Calculated properties

Fe2Pt6Ni (space group Fmmm) by MACE-MPA-0 (machine-learned potential) => volume 14.5 Å³/atom
Mo2WVSe5Te3 (space group Pm) by DFT (LDA) (remark: doubtful: it includes the strain energy of another functional's geometry) => formation energy -0.45 eV/atom
CaLaInSn (space group F-43m), neutral Ca on the Sn site, 32-atom cell, chemical potentials of the pure elements by DFT-PBEsol (remark: doubtful) => formation energy 0.90 eV
BaRuIn3 (space group Pm-3m), neutral Ru monovacancy, supercell of 40 atoms by DFT-r2SCAN => density of states within about 0.4 eV of the Fermi level 0.484 states/eV per atom
CsRhSe2(11-20) surface (space group R3m), 5.8 Å thick by DFT-r2SCAN => ionization energy 3.15 eV
Ba6Pd2Zn(11-20) surface (space group P-31m), 11.8 Å thick by DFT-HSE06 => theoretical band gap 0.00 eV
Sr2RuH6(111) surface (space group Fm-3m), 13.0 Å thick by DFT (LDA) => ionization energy 3.32 eV
TaRuAu (space group I4mm), (110) surface, 7.0 Å film by DFT-PBEsol => surface energy 2.09 J/m2